| formula | symmetry | case | functional | remark | result |
|---|---|---|---|---|---|
| Na6Ca4(O2)(SO4)6 | P3 | - | r2SCAN | - | density ρ 2.85 g/cc; energy above the convex hull of competing phases 4 meV atom⁻¹; cohesive energy 4.69 eV per atom |
| monoclinic Ni7CuGeSi3 | Pm | - | r2SCAN | - | enthalpy of formation -0.40 eV per atom |
| orthorhombic NbV3C2(001) surface | Imma | - | r2SCAN | - | surface formation energy 3.03 J m⁻² |
| orthorhombic Fe4Sb2O9(100) surface | Pbam | - | r2SCAN | - | surface formation energy 0.71 J m⁻² |
| triclinic ordered Cd0.25Zn0.75InGeN3 | P1 | - | r2SCAN | - | density ρ 6.53 g/cc; energy above the convex hull of competing phases 32 meV atom⁻¹; cohesive energy 3.86 eV per atom |
| tetragonal Ca4Y2InO4 | I4/mmm | - | r2SCAN | - | compression modulus 85 GPa |
| monoclinic CaNd3Ru4O12(100) surface | Pm | - | r2SCAN | - | surface formation energy 1.46 J m⁻² |
| rhombohedral PbCd2Br6 | R-3m | - | HSE06 | - | theoretical lowest direct bandgap 3.44 eV |
| cubic LaCu3O4 | Pm-3n | - | r2SCAN | - | maximum magnetic moment on an individual atom 0.38 Bohr magnetons; saturation magnetization 0.00 T; abs(P(EF)) 0.00 %; energy of the lowest non-ferromagnetic order relative to the ferromagnetic state -10 meV per magnetic atom |
| orthorhombic AgNpO4 | Cmmm | - | r2SCAN | - | compression modulus 76 GPa |
| monoclinic LiSbO2 | C2/c | - | optB86b-vdW | - | density ρ 4.39 g/cc; energy above the convex hull of competing phases 48 meV atom⁻¹ |
| trigonal Ni2Rh3Pt10Ag3 | P-3m1 | - | r2SCAN | - | atomic volume 14.9 Å^3/atom |
| orthorhombic Sc3Ni2Ga9 | Immm | - | r2SCAN | - | density ρ 6.54 g/cc; energy above the convex hull of competing phases 28 meV atom⁻¹; cohesive energy 3.89 eV per atom; density of states at the Fermi level 0.34 per eV per atom |
| trigonal ordered CdTe0.5Se0.5 | P3m1 | - | r2SCAN+rVV10 | - | enthalpy of formation -0.60 eV per atom |
| monoclinic ordered SbTe0.5Se1.5(101) surface | P2_1/m | - | r2SCAN+rVV10 | - | surface formation energy 0.20 J m⁻² |
| Heusler Ru2HfSn(100) surface | Fm-3m | - | r2SCAN+rVV10 | - | E_vac − EF 3.57 eV |
| tetragonal MoC(112) surface | I4_1md | - | LDA | - | surface formation energy 3.98 J m⁻² |
| Ca9CdO10 | C2/m | - | HSE06 | - | theoretical band gap 5.09 eV |
| GaTaO4 | I41md | - | r2SCAN | - | density ρ 8.00 g/cc; energy above the convex hull of competing phases 39 meV atom⁻¹; cohesive energy 6.30 eV per atom |
| cubic Sr2AlNbO6 | Fm-3m | - | r2SCAN | - | density ρ 5.50 g/cc; energy above the convex hull of competing phases -47 meV atom⁻¹; cohesive energy 6.36 eV per atom |
| Pb(CO3)2 | I-42d | - | r2SCAN | - | enthalpy of formation -1.15 eV per atom |
| orthorhombic WCoBe | Imma | - | r2SCAN | - | compression modulus 241 GPa |
| orthorhombic CaFe2B4 | Immm | - | r2SCAN | the magnetic order is undecided | maximum magnetic moment on an individual atom 2.37 Bohr magnetons; saturation magnetization 0.75 T; abs(P(EF)) 33 %; energy of the lowest non-ferromagnetic order relative to the ferromagnetic state 0.0 meV per magnetic atom |
| rhombohedral ordered Zr0.75Ti0.25SnO3 | R-3 | - | r2SCAN | - | compression modulus 30 GPa |
| trigonal Ag7Au2(2-1-12) surface | P-31m | - | r2SCAN | - | E_vac − EF 4.40 eV |
| Cu3O4 | P-1 | (11-1) surface | r2SCAN | - | E_vac − EF 6.11 eV |
| tetragonal LiInHf2S6 | I4_1/amd | - | r2SCAN+rVV10 | - | enthalpy of formation -1.51 eV per atom |
| monoclinic NaCaSiTe3 | C2/m | - | the study of doping limits (r2SCAN, against HSE06's band edges) | - | lowest Fermi level attainable by p-type doping, referenced to the VBM 0.98 eV; depth of the n-type pinning level below the bottom of the conduction band 1.12 eV; min(n-type doping limit below CBM, p-type doping limit above VBM) 0.98 eV |
| (NH4)2ThW6(S2)6(S6)S2Br8Cl6 | P-1 | (001) surface | band alignment (HSE06, as a correction to r2SCAN+rVV10) | - | HSE06 driving force for photocatalytic H₂ evolution at pH 7 1.75 eV; band-edge overpotential for oxygen evolution χ(O₂) at pH 7 (HSE06) 0.05 eV; min(HER margin, OER margin) at pH = 7 (HSE06, most stable surface) 0.05 eV |
| La2PtSe2 | Pnma | - | r2SCAN+rVV10 | - | enthalpy of formation -1.85 eV per atom |
| rhombohedral Co2Ga2GeSb(01-12) surface | R3m | nonmagnetic calculation | r2SCAN | - | surface formation energy 0.97 J m⁻² |
| hexagonal Cs2TcO3F3 | P6_3mc | - | r2SCAN+rVV10 | - | atomic volume 18.9 Å^3/atom |